PBEsol run on Al5C3N (P63mc, No. 186), (0001) biaxial strain, ε = +1% finished: frequency of the lowest Γ-point optical mode (negative values denote imaginary frequencies) = 80.68 cm^-1, direction-averaged optical dielectric constant = 7.341, isotropically averaged refractive index n(λ → ∞) = 2.709